DFT results

When a neutral Hg vacancy in HgLiP in R3m (in-plane strain: +3% biaxial, plane: (111), cell size: 24 atoms, μi = μi(pure element)) is calculated with r2SCAN (remark: doubtful: it includes the strain energy of another functional's geometry), the formation energy is 1.6 eV.

We ran PBE on a neutral Mo vacancy in MoTaN₂ in P3̄m1 (supercell size: 36 atoms, reference: pure elements) and found that its formation energy is 0.9 eV.

We ran SCAN on a neutral Mo vacancy (site 3 of 3) in Mo₃WS₂Se₆ in Cm (supercell size: 24 atoms, reference: pure elements) (remark: doubtful: it includes the strain energy of another functional's geometry) and found that its formation energy is 5.1 eV.

When a neutral Al vacancy in ZnAl2O4 spinel in Fd-3m (28-atom cell, from the pure elements) is calculated with PBE, the formation energy is 11.3 eV.

When a neutral Ge vacancy in GeSi₁₁ in P3m1 (48-atom simulation cell, Si-rich chemical potentials) is calculated with revTPSS (remark: doubtful: it includes the strain energy of another functional's geometry), the formation energy is 3.5 eV.

When a neutral Cu vacancy in ordered CuI₀.₂₅Br₀.₇₅ in P4̄3m (supercell size: 32 atoms, reference: pure elements) is calculated with PET-OMAD-S (machine-learned potential), the formation energy is -0.7 eV.

We ran TPSS on neutral F at an interstitial site in SnGe₂ in P3m1 (24-atom simulation cell, Ge-rich chemical potentials) (remark: doubtful: it includes the strain energy of another functional's geometry) and found that its formation energy is -2.1 eV.

We ran RPBE on a neutral Ga antisite on the P site in AlGaPN in Pmm2 (supercell size: 32 atoms, reference: pure elements) (remark: doubtful: it includes the strain energy of another functional's geometry) and found that its formation energy is 2.6 eV.

We ran MACE-MPA-0 (machine-learned potential) on a neutral I vacancy in Ag₂NaBr₂I in P3m1 (supercell size: 24 atoms, reference: pure elements) and found that its formation energy is 2.0 eV.

We ran PBE on neutral interstitial O in Ru₂Ba₃LiO₉ in P6₃/mmc (supercell size: 30 atoms, reference: pure elements) (remark: not the ground state; doubtful) and found that its formation energy is 1.1 eV.

We ran PBE on neutral N at an interstitial site in rutile titanium dioxide in P4₂/mnm (24-atom simulation cell, O-rich chemical potentials) and found that its formation energy is 4.6 eV.

We ran PBEsol+D3(BJ) on a neutral Al vacancy (site 1 of 3) in ordered Ga₀.₅Al₀.₅As in Cm (supercell size: 36 atoms, reference: pure elements) (remark: doubtful: it includes the strain energy of another functional's geometry) and found that its formation energy is 3.9 eV.

When a neutral Ni vacancy in NiPS3 in C2/m (30-atom cell, from the pure elements) is calculated with rVV10, the formation energy is 1.2 eV.

When neutral interstitial Al in ordered Ga₀.₅Al₀.₅N in Cm (supercell size: 36 atoms, reference: pure elements) is calculated with r2SCAN, the formation energy is 7.7 eV.

When neutral interstitial Li in trigonal lithium niobate (supercell size: 40 atoms, reference: pure elements) is calculated with PBEsol, the formation energy is -0.7 eV.

When a neutral Mg vacancy in MgB2Si2 in P21/c (30-atom cell, from the pure elements) is calculated with MACE-MPA-0 (machine-learned potential), the formation energy is 1.8 eV.